Simulation summary

HSE06 predicts that Cs4CdSbAs (R3m) has a computed min. direct gap of 1.44 eV and a computed E_gap with SO coupling of 1.17 eV. HSE06 predicts that MgB2O4 (Cmce) has a computed min. direct gap of 7.50 eV.